When an O atom (neighbours In at 2.08 Å (which has 4 O), In at 2.21 Å (5 O), In at 2.32 Å (6 O), In at 2.34 Å (4 O); 3.19 Å from the defect) at an O vacancy holding one H (charge 0; as H on metal; the missing O was bonded to 1 In and 3 Zn; nearest metals Zn at 2.0 Å, Zn at 2.0 Å, In at 2.2 Å, Zn at 2.8 Å and In at 3.0 Å) in amorphous indium gallium zinc oxide with an atomic ratio of In:Ga:Zn = 3:1:1 is calculated with LAK on r²SCAN geometries (remark: not checked against measurements; a learned potential made the glass; it may ionize in a larger cell; this form is never the stable one in HSE06), the ¹⁷O isotropic hfcc is -126 MHz, the oxygen-17 principal hyperfine parameter A of smallest magnitude is -108 MHz, the ¹⁷O hyperfine principal value (intermediate in magnitude) is -108 MHz and the largest-magnitude principal component of the oxygen-17 hyperfine interaction is -164 MHz.
When fluorine in an interstitial position in cubic In2O3 (spin magnetic moments of 1 and 0 μB in charge states 0 and -1, respectively) is calculated with HISS (remark: this method missed its lab check), the trap level E_t − E_v (-/0) is 1.53 eV and the trap depth E_c − E_t (-/0) is 2.01 eV.
We ran PBEsol ΔSCF on HSE06 geometries on a Si atom (bonded to 4 Si at 2.30 to 2.48 Å; 3.5 Å from the defect's centre; 2.6 Å into the Si from the interface) at an N dangling bond (backed by two Si) with added H (charge +2; 0.1 Å into the amorphous Si3N4 from the interface) in a stack of Si3N4/Si(001) (remark: atoms' shifts narrowly missed their lab check; one small model of the interface; includes a wider rearrangement of the stack; the frozen core made Si's shifts 12% too large in test molecules) and found that its E_B(Si 2p, with defect) − E_B(Si 2p, same atom without defect) is 0.53 eV, its initial-state Si 2p binding energy shift relative to the same atom in the defect-free structure is 0.80 eV and its Si 2p ΔBE, final-state part (with defect minus without, same atom) is -0.27 eV.
When substitutional indium on the gallium site in luzonite-type Ga0.75Al0.25As (alloy with an ordered atomic arrangement) is calculated with r²SCAN with HSE06 band edges, the sole stable charge state is 0.00 e.
We ran PW6B95-D3(BJ)//ωB97X-D3(BJ) on the product complex (PC) for the ligand exchange RhCl3(g) + SiH2Cl2(g) → RhHCl2(g) + SiHCl3(g) (calculated as a singlet) (remark: not checked against measurements; a ground state's spin is unsure) and found that its H − H(separated reactants) at 298 K is -196.7 kJ/mol.
We ran HISS + one-dimensional multiphonon theory with HSE06 coupling on a defect pair of a substitutional phosphorus atom and a substitutional phosphorus atom in Ge (spin magnetic moments of 0 and 1 μB in charge states +2 and +1, respectively) (remark: the pair isn't bound at some charges; from an extrapolated curve; such values missed their lab check badly, and real capture can be far faster) and found that its electron capture cross section by direct multiphonon emission at room temperature for the defect in charge state +2 is 4.5e-14 cm².
We ran BEEF-vdW on rev-vdW-DF2 geometries on an ordered monolayer of the thiol C12H26S (R-SH → RS* + H*, R = dodecyl, H* on a surface anion) on bare α-Al2O3(1-102) (2.74 molecules per nm², 2 per cell) (remark: this kind of calculation missed its lab check; such changes were mostly too negative) and found that its coating-induced work function change Δφ from the vacuum level shift under flat-band conditions is 0.24 eV.
When a defect pair of substitutional manganese on the gallium site and substitutional indium on the gallium site in GaN (charge +2, spin 1, about C1 symmetry, nucleus: Mn with 4 N at 1.78 to 1.82 Å, part of the defect and with the most spin) is calculated with PBEsol on HSE06 geometries (remark: not checked against measurements), the e²Qq/h (⁵⁵Mn) is -9.21 MHz.